Calculated properties

crystal; case; method; remark; intrinsic coercive field for forward switching, from the steepest slope of the energy path [MV/cm]; homogeneous-switching coercive field from the path's steepest slope, backward [MV/cm]
vacancy-compensated Ca-doped Pca2₁ HfO2, Ca on 6.25% of cation sites and vacancies on 3.12% of O sites; (111) layer under equibiaxial strain of 0%, one Hf30Ca2O62 special quasi-random cell, domain-wall-free switching through Pbcm with oxygen displaced across the cation layers; DFT (PBEsol); "the same calculation in r2SCAN+rVV10 missed its lab check; real films switch at far lower fields"; 20.0; 19.2
AlN (wurtzite), O content 6.25% of anion sites, compensating cation vacancies 2.08% of cation sites; (0001) film at +1% biaxial strain, Al47N45O3 cell, uniform polarization reversal through the layered hexagonal structure; r2SCAN meta-GGA; "the same calculation in r2SCAN+rVV10 missed its lab check; real films switch at far lower fields"; 34.6; 34.6
Pca2₁ Hf0.5Zr0.5O2 with 12.5% Ce on the cation sites; (001) film, -2% biaxial strain, Hf14Zr14Ce4O64 SQS cell, homogeneous polarization switching with polar and spacer layers interchanged; r2SCAN meta-GGA; "the same calculation in r2SCAN+rVV10 missed its lab check; real films switch at far lower fields"; 10.5; 9.0
vacancy-compensated Sc-doped Pca2₁ HfO2, Sc on 6.25% of cation sites and vacancies on 1.56% of O sites; (111) film, 0% biaxial strain, Hf30Sc2O63 SQS cell, homogeneous polarization switching with polar and spacer layers interchanged; r²SCAN+rVV10; "this method missed its lab check; real films switch at far lower fields"; 16.0; 14.9
(Mg, Ge)-codoped w-AlN with Mg on 8.33% and Ge on 8.33% of cation sites; zero stress, one Al40Mg4Ge4N48 SQS supercell, coherent switching path through the planar layered-hexagonal structure; DFT-LDA; "the same calculation in r2SCAN+rVV10 missed its lab check; real films switch at far lower fields"; 27.6; 27.4
(Sr, Zr)-codoped w-GaN with Sr on 25% and Zr on 25% of cation sites; zero stress, one Ga24Sr12Zr12N48 SQS supercell, coherent switching path through the planar layered-hexagonal structure; DFT-LDA; "the same calculation in r2SCAN+rVV10 missed its lab check; real films switch at far lower fields"; 26.8; 19.4
Pca2₁ Hf0.5Zr0.5O2 with La on 12.5% and W on 6.25% of the cation sites; stress-free, single Hf13Zr13La4W2O64 special quasirandom structure, collective polarization reversal through the Pbcm intermediate with oxygen crossing the cation planes; r2SCAN meta-GGA; "the same calculation in r2SCAN+rVV10 missed its lab check; real films switch at far lower fields"; 16.6; 21.4
(Zn, Hf)-codoped w-AlN with Zn on 8.33% and Hf on 8.33% of cation sites; (0001) film, +1% biaxial strain, Al40Zn4Hf4N48 SQS cell, homogeneous polarization switching via the h-BN-like structure; r2SCAN meta-GGA; "the same calculation in r2SCAN+rVV10 missed its lab check; real films switch at far lower fields"; 27.3; 27.2
Pca2₁ HfO2 with Sr on 3.12% and Mo on 3.12% of the cation sites; stress-free, single Hf30SrMoO64 special quasirandom structure, collective polarization reversal through the Pbcm intermediate with oxygen crossing the cation planes; DFT-LDA; "the same calculation in r2SCAN+rVV10 missed its lab check; real films switch at far lower fields"; 18.7; 20.7
(Mg, Ti)-codoped w-AlN with Mg on 16.7% and Ti on 16.7% of cation sites; (0001) film, 0% biaxial strain, Al32Mg8Ti8N48 SQS cell, homogeneous polarization switching via the h-BN-like structure; r2SCAN meta-GGA; "the same calculation in r2SCAN+rVV10 missed its lab check; real films switch at far lower fields"; 25.6; 24.9
Pca2₁ ZrO2 with Si on 3.12% and Ce on 3.12% of the cation sites; mechanically free, single SQS configuration Zr30SiCeO64, uniform polarization flip, spacer layers turn polar and polar layers turn into spacers; r²SCAN+rVV10; "this method missed its lab check; real films switch at far lower fields"; 6.8; 6.6
polar o-phase ZrO2 (Pca21, No. 29) with anion-site fractions of 3.12% N and 3.12% F; zero stress, Zr32O60N2F2 supercell, homogeneous switching via Pbcm with O atoms crossing the cation planes; r²SCAN+rVV10; "this method missed its lab check; real films switch at far lower fields"; 14.3; 13.7